Calculations on HfFeSi [Pnma, #62] with r2SCAN yield a density of 9.75 g cm⁻³, an energy relative to competing phases of -62 meV/atom, a cohesive energy per atom of 5.92 eV per atom and a DOS at E$_F$ of 0.21 per eV per atom.
Calculations on Mg$_2$Fe(CN)$_6$ [P$\bar{3}$1m, #162] with r2SCAN yield a density of 2.21 g cm⁻³, an energy relative to competing phases of 191 meV/atom and a cohesive energy per atom of 5.73 eV per atom.
With r2SCAN, we obtain for LuCuTeSe [P3m1, #156] a volume per atom of 25.0 Å3/atom.
Experiment gives Nb5Ge3 (I4/mcm) a band gap of 0 eV (a metal, no gap). With r2SCAN, we obtain for tetragonal Nb$_5$Ge$_3$ a calculated E$_{gap}$ of 0.00 eV.
With PBE, we obtain for CeIn$_4$ [Imma, #74] a calculated E$_{gap}$ of 0.00 eV.
Calculations on HfZrNi [P4$_2$/mcm, #132] with PBE yield a net magnetic moment μ of 0.00 μB per atom.
Experiment gives CuInS2 (I-42d) a density of 4.75 g/cm³ (chalcopyrite). Calculations on chalcopyrite CuInS$_2$ with r2SCAN+rVV10 yield a density of 4.81 g cm⁻³, an energy relative to competing phases of -33 meV/atom and a cohesive energy per atom of 3.87 eV per atom.
With r2SCAN+U, we obtain for LiFeF$_4$ [Cmc2$_1$, #36] a formation energy per atom of -2.74 eV per atom.
With r2SCANh, we obtain for CuRhO(PO4) [C2/c] a calculated E$_{gap}$ of 2.36 eV.
With r2SCAN, we obtain for CaAc$_2$P$_2$ [P4/nmm, #129] a volume per atom of 34.2 Å3/atom.
With r2SCAN+U, we obtain for Cu1 F8 Fe2 Li1 [P-1, #2] a density of 4.08 g cm⁻³ and an energy relative to competing phases of 19 meV/atom.
With r2SCAN+U, we obtain for CsNiCrBr6 [F-43m] a maximum local magnetic moment of 3.11 Bohr magnetons, a volume magnetization μ$_{0M}$ of 0.21 T and an energy by which FM order is favored over the best competing order of 34 meV per magnetic atom.
With spin-polarised G0W0 from HSE06 (with PBE+U's spin-orbit coupling added), we obtain for FeO [Immm] (start: HSE06) a G0W0(HSE06) quasiparticle gap including SOC of 2.07 eV, an exchange splitting of the conduction band minimum from G0W0 on top of HSE06 including spin-orbit coupling of 0.00 eV and an energy of the lowest unoccupied d state above the CBM (G0W0 on HSE06, with SOC) of 1.10 eV.
Calculations on NaSrFeF$_6$ [P2$_1$2$_1$2$_1$, #19] (element: Na) with r2SCAN yield an average sodium binding energy E$_b$ of 5.42 eV per atom, an average voltage for complete sodium deintercalation of 5.42 V, a (V$_{filled}$ − V$_{empty}$)/V$_{empty}$ for Na insertion of 7.0 %, a decomposition energy after full sodium extraction (negative if stable) of 8 meV/atom and an energy per unit mass of cathode active material vs. Na of 518 Wh/kg.
With r2SCAN, we obtain for Sr2Rh3ZnP4 [C222] a bulk modulus B$_0$ of 79 GPa.
With r2SCAN with independent particles and HSE06's gap, where absorption reaches 1 per μm, we obtain for YNbO$_4$ [P2/c, #13] (gap: HSE06, wavelength: 589, thickness: 500) (remark: by direct transitions alone, 0.44 eV above the indirect gap) an optical absorption edge taken at α = 1 μm⁻¹ of 5.42 eV.